Relaxed structures from a DFT study of Ge on Ga's site at the As core of the Lomer edge dislocation in GaAs (F-43m)

They can include metastable forms and reference structures, such as a clean host or a free molecule. Learned potentials proposed many of the starting structures, and made any amorphous part.

The defect in the dipole's cell (As280Ga279Ge, charge -1), relaxed in r2SCAN:
560
Lattice="19.9079 -20.1493 -2.0116 19.9108 20.1493 1.9971 0 0 16.0337" pbc="T T T"
Ga 32.579 -6.419 -0.073
As 30.514 -4.916 -0.06
Ga 19.961 -17.994 -0.008
As 22.053 -16.559 -0.009
As 18.085 -16.501 -0.008
Ga 24.433 -12.28 -0.01
Ga 20.443 -12.245 -0.008
Ga 16.543 -12.144 -0.006
Ga 12.629 -11.985 -0.005
As 26.508 -10.883 -0.011
As 18.53 -10.755 -0.007
As 22.454 -10.809 -0.009
As 10.613 -10.679 -0.005
As 14.635 -10.682 -0.006
Ga 8.633 -6.679 -0.004
Ga 12.596 -6.678 -0.006
Ga 16.494 -6.566 -0.006
Ga 20.363 -6.475 -0.009
Ga 24.379 -6.456 -0.007
Ga 28.436 -6.38 -0.009
As 10.614 -5.365 -0.004
As 6.729 -5.227 -0.004
As 14.5 -5.226 -0.005
As 18.348 -5.038 -0.007
As 22.307 -5.025 -0.006
As 26.336 -4.953 0.016
As 34.705 -4.975 -0.007
Ga 9.399 -1.24 -0.005
Ga 11.831 -1.24 -0.004
Ga 5.562 -0.82 -0.003
Ga 15.667 -0.821 -0.007
Ga 1.558 -0.737 -0.003
Ga 19.673 -0.737 -0.008
Ga 23.699 -0.685 -0.006
Ga 37.359 -0.683 -0.021
Ga 33.299 -0.581 -0.038
Ga 27.719 -0.628 0.07
As 19.579 -19.392 2
Ga 18.297 -15.088 1.998
Ga 22.262 -15.137 1.996
As 20.333 -13.667 1.997
As 24.348 -13.734 1.995
As 16.473 -13.522 1.998
Ga 18.529 -9.361 1.998
Ga 22.456 -9.362 1.995
Ga 26.498 -9.39 1.994
Ga 10.614 -9.336 1.999
Ga 14.625 -9.336 1.998
As 8.606 -8.02 2.001
As 12.622 -8.02 1.999
As 16.575 -7.935 1.998
As 20.467 -7.9 1.996
As 24.461 -7.925 1.995
As 28.505 -7.881 1.993
Ge 31.824 -4.263 1.993
Ga 10.615 -4.032 2
Ga 6.852 -3.866 2.001
Ga 14.38 -3.866 1.999
Ga 18.141 -3.624 1.997
Ga 22.089 -3.589 1.996
Ga 34.957 -3.474 1.992
Ga 26.181 -3.421 1.994
As 8.794 -2.514 2
As 12.436 -2.514 2.001
As 5.137 -2.212 2.002
As 16.096 -2.212 1.998
As 20.016 -2.142 1.997
As 23.988 -2.104 1.996
As 37.091 -2.093 1.99
As 28.165 -2.02 1.994
As 33.031 -1.93 1.991
Ga 8.187 1.913 2.002
Ga 13.041 1.912 1.999
Ga 4.062 2.102 2.003
Ga 17.166 2.102 1.997
Ga 21.175 2.153 1.996
Ga 25.097 2.223 1.996
Ga 35.937 2.22 1.99
Ga 28.79 2.665 1.993
Ga 32.249 2.669 1.992
As 10.613 3.11 2
As 6.245 3.47 2.002
As 14.982 3.47 1.999
As 19.083 3.589 1.998
As 23.045 3.653 1.996
As 26.766 3.926 1.994
As 34.274 3.925 1.992
As 30.518 4.271 1.993
Ga 8.598 7.722 2.001
Ga 12.63 7.721 1.998
Ga 16.707 7.865 1.998
Ga 20.696 7.903 1.997
Ga 24.594 8.004 1.995
Ga 28.509 8.165 1.994
As 10.614 9.243 2
As 14.631 9.262 1.998
As 18.684 9.339 1.998
As 22.608 9.394 1.995
As 26.502 9.467 1.994
Ga 24.647 13.582 1.994
Ga 16.766 13.685 1.996
Ga 20.779 13.672 1.996
As 18.835 15.123 2
As 22.793 15.111 1.996
Ga 27.718 -0.628 3.918
Ga 19.961 -17.995 4.006
As 22.052 -16.56 4.002
As 18.087 -16.498 4.007
Ga 24.433 -12.28 4
Ga 20.442 -12.245 4.002
Ga 16.543 -12.145 4.002
Ga 12.629 -11.984 4.003
As 26.508 -10.883 3.998
As 18.529 -10.756 4.002
As 22.454 -10.809 3.999
As 10.613 -10.678 4.004
As 14.635 -10.682 4.003
Ga 8.633 -6.679 4.005
Ga 12.596 -6.678 4.003
Ga 16.494 -6.566 4.003
Ga 20.363 -6.475 4.001
Ga 24.379 -6.456 3.996
Ga 28.436 -6.379 3.995
As 10.614 -5.364 4.004
As 6.73 -5.226 4.005
As 14.5 -5.226 4.003
As 18.348 -5.038 4.001
As 22.307 -5.025 3.997
As 26.336 -4.953 3.973
As 34.706 -4.974 3.991
As 30.513 -4.914 4.045
Ga 9.399 -1.24 4.005
Ga 11.831 -1.24 4.005
Ga 5.563 -0.82 4.008
Ga 15.667 -0.82 4.003
Ga 1.558 -0.737 4.01
Ga 19.673 -0.737 4.002
Ga 23.698 -0.685 3.997
Ga 37.359 -0.682 4.002
Ga 33.299 -0.582 4.021
As 7.756 0.532 4.006
As 13.473 0.532 4.003
As 3.69 0.699 4.009
As 17.538 0.7 4.002
As 21.559 0.755 4.002
As 35.475 0.845 4.008
As 25.571 0.853 4.008
As 29.257 1.313 3.994
As 31.755 1.329 3.992
Ga 10.614 4.637 4.005
Ga 6.404 4.913 4.006
Ga 14.824 4.913 4.003
Ga 18.876 5.01 4.002
Ga 22.838 5.062 4.002
Ga 26.676 5.298 3.997
Ga 34.37 5.299 3.996
Ga 30.523 5.569 3.996
As 8.58 6.216 4.005
As 12.647 6.216 4.004
As 16.789 6.412 4.003
As 20.803 6.483 4.002
As 24.662 6.628 3.999
As 28.513 6.832 3.998
As 32.533 6.831 3.996
Ga 10.623 10.751 4.004
Ga 14.637 10.755 4.003
Ga 18.683 10.786 4.002
Ga 22.611 10.787 4
Ga 26.514 10.812 3.999
As 16.677 12.223 4.003
As 20.672 12.249 4.001
As 24.564 12.214 3.999
As 12.635 12.271 4.003
Ga 23.006 16.524 4
Ga 19.07 16.556 4.002
As 21.132 18.008 4.001
Ga 32.58 -6.417 4.055
As 19.558 -19.4 6.005
Ga 18.297 -15.088 6.01
Ga 22.261 -15.137 6.006
As 20.333 -13.667 6.007
As 24.348 -13.734 6.004
As 16.473 -13.522 6.007
Ga 18.529 -9.362 6.007
Ga 22.456 -9.361 6.003
Ga 26.497 -9.395 6.006
Ga 30.518 -9.408 6.007
Ga 10.615 -9.336 6.008
Ga 14.624 -9.336 6.007
As 8.606 -8.02 6.01
As 12.622 -8.019 6.008
As 16.575 -7.935 6.007
As 20.467 -7.9 6.005
As 24.462 -7.925 6
As 28.502 -7.88 6.001
Ga 10.615 -4.032 6.008
Ga 6.846 -3.865 6.009
Ga 14.386 -3.865 6.008
Ga 18.157 -3.624 6.005
Ga 22.129 -3.591 6.001
Ga 26.227 -3.52 5.991
Ga 34.841 -3.524 5.992
Ga 30.504 -3.345 5.984
As 8.791 -2.514 6.008
As 12.439 -2.515 6.009
As 5.124 -2.214 6.01
As 16.106 -2.213 6.006
As 20.042 -2.145 6.004
As 24.054 -2.113 5.997
As 37.002 -2.111 5.997
As 28.201 -1.998 5.967
As 32.842 -2.021 5.991
Ga 8.187 1.912 6.011
Ga 13.043 1.912 6.008
Ga 4.061 2.102 6.013
Ga 17.169 2.101 6.007
Ga 21.178 2.151 6.007
Ga 25.102 2.22 6.008
Ga 35.944 2.222 6.009
Ga 28.786 2.667 5.986
Ga 32.251 2.672 5.988
As 10.614 3.11 6.009
As 6.244 3.47 6.011
As 14.984 3.47 6.008
As 19.086 3.588 6.007
As 23.048 3.65 6.01
As 26.765 3.929 6.003
As 34.277 3.926 6
As 30.518 4.27 6
Ga 8.598 7.722 6.01
Ga 12.63 7.721 6.01
Ga 16.707 7.865 6.007
Ga 20.696 7.903 6.006
Ga 24.595 8.004 6.004
Ga 28.509 8.165 6.002
As 10.614 9.243 6.009
As 14.631 9.262 6.009
As 18.684 9.339 6.007
As 22.609 9.394 6.004
As 26.502 9.467 6.003
Ga 24.647 13.582 6.003
Ga 16.767 13.685 6.01
Ga 20.779 13.672 6.006
As 18.835 15.123 6.003
As 22.793 15.111 6.004
Ga 19.951 -18.001 8.009
As 22.045 -16.563 8.008
As 18.074 -16.509 8.009
Ga 24.431 -12.281 8.009
Ga 20.443 -12.243 8.009
Ga 16.542 -12.144 8.011
Ga 12.628 -11.984 8.012
As 26.508 -10.885 8.009
As 18.529 -10.756 8.011
As 22.454 -10.807 8.008
As 10.614 -10.677 8.013
As 14.634 -10.682 8.011
Ga 8.632 -6.678 8.014
Ga 12.597 -6.677 8.012
Ga 16.497 -6.565 8.011
Ga 20.369 -6.474 8.008
Ga 24.38 -6.465 8.005
Ga 28.467 -6.374 8.001
Ga 32.578 -6.378 8.005
As 10.614 -5.364 8.013
As 6.727 -5.226 8.014
As 14.502 -5.226 8.012
As 18.353 -5.038 8.009
As 22.317 -5.025 8.007
As 26.355 -4.971 8.003
As 34.693 -4.974 8.002
As 30.523 -4.847 7.995
Ga 9.398 -1.239 8.013
Ga 11.832 -1.24 8.013
Ga 5.555 -0.822 8.015
Ga 15.675 -0.822 8.01
Ga 1.542 -0.741 8.016
Ga 19.689 -0.741 8.009
Ga 23.728 -0.699 8.004
Ga 37.325 -0.696 8.003
Ga 27.816 -0.63 7.992
Ga 33.23 -0.625 8
As 7.751 0.53 8.014
As 13.478 0.529 8.011
As 3.68 0.696 8.016
As 17.549 0.696 8.009
As 21.582 0.747 8.008
As 25.616 0.823 8.005
As 35.433 0.822 8.002
As 29.276 1.34 8.002
As 31.765 1.34 8.001
Ga 10.614 4.636 8.014
Ga 6.404 4.913 8.015
Ga 14.826 4.911 8.012
Ga 18.879 5.009 8.011
Ga 22.841 5.059 8.013
Ga 26.679 5.3 8.006
Ga 34.368 5.3 8.003
Ga 30.522 5.569 8.004
As 8.58 6.215 8.014
As 12.648 6.214 8.013
As 16.791 6.411 8.012
As 20.806 6.481 8.012
As 24.663 6.628 8.008
As 28.515 6.833 8.007
As 32.532 6.832 8.004
Ga 14.652 10.735 8.026
Ga 18.686 10.783 8.012
Ga 22.612 10.787 8.009
Ga 26.515 10.812 8.007
As 12.647 12.228 8.047
As 16.679 12.217 8.012
As 20.673 12.248 8.01
As 24.565 12.214 8.008
Ga 22.985 16.524 8.008
Ga 19.017 16.555 8.008
As 21.1 18.004 8.008
As 19.558 -19.401 10.013
Ga 18.297 -15.088 10.009
Ga 22.26 -15.139 10.011
As 20.332 -13.667 10.011
As 24.346 -13.737 10.01
As 16.472 -13.522 10.015
Ga 18.53 -9.361 10.014
Ga 22.457 -9.362 10.012
Ga 26.5 -9.389 10.011
Ga 30.52 -9.399 10.009
Ga 10.615 -9.335 10.017
Ga 14.625 -9.336 10.015
As 8.606 -8.02 10.018
As 12.622 -8.019 10.016
As 16.576 -7.935 10.015
As 20.469 -7.898 10.013
As 24.463 -7.925 10.012
As 28.51 -7.87 10.01
Ga 10.615 -4.032 10.017
Ga 6.844 -3.865 10.017
Ga 14.387 -3.864 10.016
Ga 18.16 -3.624 10.014
Ga 22.133 -3.595 10.013
Ga 26.224 -3.52 10.011
Ga 34.826 -3.521 10.009
Ga 30.518 -3.371 10.009
As 8.791 -2.514 10.017
As 12.439 -2.515 10.017
As 5.121 -2.214 10.019
As 16.109 -2.214 10.014
As 20.047 -2.147 10.014
As 24.058 -2.115 10.012
As 36.992 -2.116 10.007
As 28.22 -2.02 10.011
As 32.826 -2.023 10.009
Ga 8.184 1.91 10.018
Ga 13.046 1.91 10.015
Ga 4.055 2.099 10.02
Ga 17.176 2.098 10.014
Ga 21.19 2.144 10.012
Ga 25.125 2.202 10.013
Ga 35.923 2.205 10.007
Ga 28.789 2.672 10.01
Ga 32.255 2.673 10.009
As 10.614 3.106 10.016
As 6.24 3.467 10.018
As 14.988 3.466 10.015
As 19.095 3.582 10.013
As 23.064 3.639 10.013
As 26.768 3.929 10.011
As 34.278 3.928 10.008
As 30.523 4.271 10.01
Ga 8.596 7.718 10.02
Ga 12.629 7.717 10.018
Ga 16.712 7.858 10.02
Ga 20.697 7.903 10.014
Ga 24.596 8.004 10.012
Ga 28.51 8.166 10.011
As 10.611 9.239 10.021
As 14.636 9.252 10.025
As 18.685 9.337 10.016
As 22.61 9.394 10.013
As 26.503 9.468 10.012
Ga 24.644 13.584 10.012
Ga 16.761 13.68 10.014
Ga 20.773 13.673 10.014
As 18.823 15.123 10.013
As 22.787 15.111 10.013
Ga 19.96 -17.995 12.013
As 22.052 -16.56 12.015
As 18.087 -16.499 12.012
Ga 24.431 -12.282 12.013
Ga 20.442 -12.246 12.016
Ga 16.543 -12.145 12.019
Ga 12.629 -11.984 12.02
As 26.507 -10.885 12.012
As 18.529 -10.756 12.018
As 22.453 -10.809 12.016
As 10.614 -10.678 12.021
As 14.635 -10.682 12.019
Ga 8.632 -6.678 12.022
Ga 12.597 -6.677 12.02
Ga 16.497 -6.565 12.019
Ga 20.369 -6.474 12.018
Ga 24.38 -6.465 12.018
Ga 28.467 -6.375 12.019
Ga 32.578 -6.379 12.012
As 10.614 -5.364 12.021
As 6.727 -5.226 12.022
As 14.502 -5.226 12.02
As 18.353 -5.037 12.018
As 22.317 -5.025 12.019
As 26.355 -4.971 12.019
As 34.693 -4.975 12.015
As 30.523 -4.847 12.024
Ga 9.398 -1.239 12.021
Ga 11.832 -1.24 12.021
Ga 5.555 -0.822 12.023
Ga 15.675 -0.822 12.019
Ga 1.542 -0.741 12.024
Ga 19.689 -0.741 12.018
Ga 23.728 -0.699 12.021
Ga 37.325 -0.696 12.012
Ga 27.816 -0.63 12.03
Ga 33.23 -0.625 12.018
As 7.751 0.529 12.023
As 13.478 0.529 12.02
As 3.68 0.696 12.024
As 17.55 0.696 12.018
As 21.582 0.747 12.018
As 25.616 0.823 12.02
As 35.433 0.822 12.012
As 29.276 1.34 12.018
As 31.765 1.34 12.017
Ga 10.613 4.632 12.02
Ga 6.402 4.91 12.022
Ga 14.826 4.908 12.019
Ga 18.883 5.004 12.017
Ga 22.842 5.058 12.013
Ga 26.679 5.3 12.016
Ga 34.368 5.299 12.014
Ga 30.523 5.568 12.016
As 8.578 6.21 12.021
As 12.647 6.21 12.02
As 16.796 6.402 12.018
As 20.807 6.479 12.016
As 24.664 6.627 12.015
As 28.515 6.833 12.014
As 32.532 6.831 12.013
Ga 14.64 10.755 12.02
Ga 18.684 10.783 12.019
Ga 22.61 10.788 12.016
Ga 26.514 10.813 12.016
As 16.676 12.221 12.02
As 20.67 12.249 12.018
As 24.563 12.215 12.016
As 12.628 12.275 12.02
Ga 22.981 16.524 12.017
Ga 19.01 16.553 12.019
As 21.094 18.002 12.017
As 19.579 -19.392 14.018
Ga 18.297 -15.089 14.021
Ga 22.262 -15.137 14.02
As 20.333 -13.668 14.021
As 24.348 -13.734 14.019
As 16.473 -13.522 14.023
Ga 18.529 -9.362 14.022
Ga 22.456 -9.362 14.02
Ga 26.497 -9.395 14.015
Ga 30.517 -9.408 14.012
Ga 10.614 -9.336 14.025
Ga 14.625 -9.337 14.023
As 8.606 -8.021 14.026
As 12.622 -8.02 14.024
As 16.575 -7.936 14.023
As 20.467 -7.9 14.021
As 24.462 -7.925 14.023
As 28.502 -7.881 14.019
Ga 10.615 -4.032 14.026
Ga 6.846 -3.865 14.025
Ga 14.386 -3.865 14.024
Ga 18.157 -3.624 14.023
Ga 22.129 -3.591 14.024
Ga 26.227 -3.521 14.031
Ga 34.84 -3.524 14.026
Ga 30.504 -3.345 14.035
As 8.791 -2.514 14.025
As 12.438 -2.515 14.025
As 5.124 -2.214 14.028
As 16.106 -2.213 14.023
As 20.042 -2.145 14.024
As 24.054 -2.112 14.027
As 37.002 -2.112 14.017
As 32.841 -2.021 14.027
Ga 8.186 1.912 14.026
Ga 13.043 1.91 14.023
Ga 4.06 2.101 14.027
Ga 17.17 2.1 14.021
Ga 21.179 2.149 14.02
Ga 25.102 2.22 14.017
Ga 35.944 2.222 14.005
Ga 28.786 2.667 14.035
Ga 32.251 2.672 14.03
As 10.613 3.107 14.025
As 6.243 3.469 14.026
As 14.984 3.468 14.024
As 19.088 3.585 14.022
As 23.049 3.65 14.017
As 26.765 3.928 14.018
As 34.277 3.926 14.017
As 30.518 4.27 14.02
Ga 8.596 7.717 14.023
Ga 12.629 7.717 14.022
Ga 16.712 7.858 14.018
Ga 20.698 7.901 14.02
Ga 24.595 8.003 14.019
Ga 28.509 8.165 14.019
As 10.611 9.238 14.021
As 14.636 9.251 14.014
As 18.685 9.336 14.022
As 22.609 9.393 14.019
As 26.502 9.467 14.019
Ga 24.643 13.584 14.02
Ga 16.761 13.68 14.025
Ga 20.772 13.673 14.022
As 18.823 15.122 14.024
As 22.787 15.111 14.021
As 28.201 -1.998 14.054
As 7.755 0.531 16.031
As 13.473 0.531 16.028
As 3.69 0.699 16.032
As 17.538 0.699 16.026
As 21.56 0.754 16.024
As 35.475 0.845 16.006
As 25.571 0.853 16.017
As 29.257 1.313 16.026
As 31.755 1.329 16.026
Ga 10.613 4.636 16.029
Ga 6.404 4.913 16.03
Ga 14.824 4.912 16.027
Ga 18.876 5.01 16.026
Ga 22.838 5.061 16.024
Ga 26.676 5.298 16.025
Ga 34.37 5.299 16.021
Ga 30.523 5.569 16.023
As 8.58 6.216 16.03
As 12.647 6.214 16.028
As 16.789 6.412 16.027
As 20.803 6.482 16.025
As 24.662 6.628 16.024
As 28.513 6.832 16.023
As 32.533 6.831 16.021
Ga 14.653 10.734 16.014
Ga 18.686 10.782 16.026
Ga 22.612 10.786 16.024
Ga 26.515 10.812 16.023
As 12.647 12.227 15.992
As 16.679 12.217 16.027
As 20.673 12.247 16.025
As 24.565 12.214 16.023
Ga 22.985 16.524 16.026
Ga 19.017 16.555 16.029
As 21.1 18.004 16.026
